DFT results

With MS-B86bl, we obtain for the (101) surface of HfCuGe2 (P4/nmm) (10.4 Å film) (remark: doubtful: it includes the strain energy of another functional's geometry) a surface energy per unit area of 1.68 J m⁻².

Calculations on a (311)-oriented surface of L12 Rh3Sc (d_slab = 7.0 Å) with HSE06 (remark: doubtful: it includes the strain energy of another functional's geometry) yield a surface energy per unit area of 2.29 J m⁻².

With LDA+U, we obtain for the (010) surface of NaCoNi2O6 (C2/m) (12.5 Å film) (remark: doubtful: it includes the strain energy of another functional's geometry) a surface energy per unit area of 1.75 J m⁻².

With EAM (force field), we obtain for a (110)-oriented surface of MoTa (P4mm) (d_slab = 9.0 Å) a surface energy per unit area of 2.11 J m⁻².

Calculations on a (100)-oriented surface of ordered GaP0.4As0.4Sb0.2 (C2) (d_slab = 8.9 Å) with r²SCAN yield a surface energy per unit area of 1.06 J m⁻².

Calculations on a (110)-oriented surface of ZnNi2Sc (P4/mmm) (d_slab = 4.4 Å) with HSE06 (remark: doubtful: it includes the strain energy of another functional's geometry) yield a surface energy per unit area of 1.33 J m⁻².

Calculations on the (001) surface of Ti2In (Cmcm) (12.0 Å film) with HSE06 (remark: doubtful: it includes the strain energy of another functional's geometry) yield a surface energy per unit area of 1.86 J m⁻².

With PBEsol, we obtain for a (11-20)-oriented surface of ZnPdF6 (R-3) (d_slab = 12.5 Å) a surface energy per unit area of 0.68 J m⁻².